First-principles data

PBEsol run on NiSnTe2 in R-3m finished: bulk modulus B_0 = 72 GPa
PBEsol run on ordered TaCuSiAs0.5P0.5 in P4mm finished: bulk modulus B_0 = 169 GPa